Simulation summary

Q: What does r2SCAN give for Ni substituting for Si at the (110) twin boundary in MnP-type NiSi (substituting for Si 1.9 Å from the boundary plane, one antisite atom per 0.68 nm²) (remark: not checked against measurements)?
A: The ΔE<sub>seg</sub> from a substitutional site in bulk NiSi (negative = attractive) is -0.35 eV.